DFT results

- cubic AuAl₂ (Fm3̄m), isolated 0.21 nm thick (110) slab, 1 monolayer, 300 K, transport along [001]: r2SCAN (remark: not checked against measurements) ballistic conductance per unit width 3.64 G₀/nm, ballistic conductance per unit cross-sectional area 1.33 ×10¹⁵ S/m², area-normalized ballistic conductance relative to bulk 1.81, relative conductivity σ/σ_bulk (constant-τ approximation, same τ for both) 1.30
- OsAl (Pm-3m), free-standing 4.03 nm thick (110) film, 19 atomic layers, 300 K, current along [001]: r2SCAN (remark: not checked against measurements) ballistic conductance per unit width 59.8 G₀/nm, ballistic conductance per unit cross-sectional area 1.15 ×10¹⁵ S/m², area-normalized ballistic conductance relative to bulk 0.914, relative conductivity σ/σ_bulk (constant-τ approximation, same τ for both) 0.770
- Os2Al3 (I4/mmm), free-standing 0.22 nm thick (110) film, 1 atomic layer, 300 K, current along [1-1-1]: RPBE on rescaled r²SCAN geometries (remark: not checked against measurements) ballistic conductance per unit width at E − E_F = -0.2 eV 2.17 G₀/nm, ballistic conductance per unit width at E − E_F = -0.1 eV 2.09 G₀/nm, ballistic conductance per unit width at E − E_F = +0.1 eV 2.33 G₀/nm, ballistic conductance per unit width at E − E_F = +0.2 eV 2.20 G₀/nm
- cubic NiAl (Pm3̄m), isolated 5.06 nm thick (110) slab, 25-atomic-layer film with current flowing along [001] at 300 K: r2SCAN (remark: not checked against measurements) ballistic conductance per unit width 59.2 G₀/nm, ballistic conductance per unit cross-sectional area 0.906 ×10¹⁵ S/m², area-normalized ballistic conductance relative to bulk 0.917, relative conductivity σ/σ_bulk (constant-τ approximation, same τ for both) 0.809
- tetragonal W₂N (I4₁/amd), isolated 0.43 nm thick (100) slab, 2-atomic-layer film with current flowing along [001] at 300 K: r2SCAN (remark: not checked against measurements) ballistic conductance per unit width at E − E_F = -0.2 eV 5.49 G₀/nm, ballistic conductance per unit width at E − E_F = -0.1 eV 5.55 G₀/nm, ballistic conductance per unit width at E − E_F = +0.1 eV 4.43 G₀/nm, ballistic conductance per unit width at E − E_F = +0.2 eV 3.21 G₀/nm
- tetragonal CuAl₂ (I4/mcm), isolated 0.75 nm thick (101) slab, 12-atomic-layer slab, both surfaces Al-terminated, unrelaxed spacing of 0.34 Å to the subsurface Cu layer, ordered F adlayer (4.3 atoms/nm²) on the top surface, T = 300 K, transport along [010]: r2SCAN (remark: not checked against measurements) ballistic conductance per unit width 6.14 G₀/nm, ballistic conductance per unit cross-sectional area 0.635 ×10¹⁵ S/m², area-normalized ballistic conductance relative to bulk 0.684, relative conductivity σ/σ_bulk (constant-τ approximation, same τ for both) 0.337, ballistic conductance relative to the clean film along the same crystal direction 0.945
- tetragonal Al₃Ti (I4/mmm), isolated 2.28 nm thick (112) slab, TiAl3-type structure, 10 atomic layers, 300 K, conduction along [11̄0]: PBEsol on rescaled r²SCAN geometries (remark: not checked against measurements; functionals differ widely on its moments) ballistic conductance per unit width at E − E_F = -0.2 eV 9.98 G₀/nm, ballistic conductance per unit width at E − E_F = -0.1 eV 9.74 G₀/nm, ballistic conductance per unit width at E − E_F = +0.1 eV 8.37 G₀/nm, ballistic conductance per unit width at E − E_F = +0.2 eV 8.52 G₀/nm
- cubic Mo₃Si (Pm3̄n), isolated 1.12 nm thick (110) slab, 13-atomic-layer slab, Si termination on both surfaces, 300 K, current ∥ [11̄0]: r2SCAN (remark: not checked against measurements) ballistic conductance per unit width at E − E_F = -0.2 eV 5.25 G₀/nm, ballistic conductance per unit width at E − E_F = -0.1 eV 5.84 G₀/nm, ballistic conductance per unit width at E − E_F = +0.1 eV 6.01 G₀/nm, ballistic conductance per unit width at E − E_F = +0.2 eV 6.59 G₀/nm
- ScAl (Pm-3m), free-standing 0.68 nm thick (111) film, 7 atomic layers, both faces Al-terminated, 300 K, current along [10-1]: PBEsol on rescaled r²SCAN geometries (remark: not checked against measurements) ballistic conductance per unit width 3.51 G₀/nm, ballistic conductance per unit cross-sectional area 0.402 ×10¹⁵ S/m², area-normalized ballistic conductance relative to bulk 1.05, relative conductivity σ/σ_bulk (constant-τ approximation, same τ for both) 0.776
- cubic Nb (Im3̄m), isolated 1.17 nm thick (110) slab, 5 atomic layers thick, top surface covered by an ordered fluorine overlayer at 6.4 atoms nm⁻², T = 300 K, current ∥ [001]: PBEsol on rescaled r²SCAN geometries (remark: not checked against measurements) ballistic conductance per unit width at E − E_F = -0.2 eV 23.2 G₀/nm, ballistic conductance per unit width at E − E_F = -0.1 eV 21.9 G₀/nm, ballistic conductance per unit width at E − E_F = +0.1 eV 20.4 G₀/nm, ballistic conductance per unit width at E − E_F = +0.2 eV 19.1 G₀/nm
- orthorhombic TiSi₂ (Cmcm), isolated 1.14 nm thick (110) slab, 20 atomic layers, symmetric Si termination, as-cut d_12 = 0.40 Å to the subsurface Si layer, T = 300 K, I ∥ [001]: PBEsol on rescaled r²SCAN geometries (remark: not checked against measurements) ballistic conductance per unit width 3.89 G₀/nm, ballistic conductance per unit cross-sectional area 0.267 ×10¹⁵ S/m², area-normalized ballistic conductance relative to bulk 0.696, relative conductivity σ/σ_bulk (constant-τ approximation, same τ for both) 0.356
- orthorhombic PdSi (Pnma), isolated 0.52 nm thick (010) slab, 3-atomic-layer film with current flowing along [001] at 300 K: PBEsol on rescaled r²SCAN geometries (remark: not checked against measurements) ballistic conductance per unit width at E − E_F = -0.2 eV 2.63 G₀/nm, ballistic conductance per unit width at E − E_F = -0.1 eV 2.97 G₀/nm, ballistic conductance per unit width at E − E_F = +0.1 eV 3.90 G₀/nm, ballistic conductance per unit width at E − E_F = +0.2 eV 3.78 G₀/nm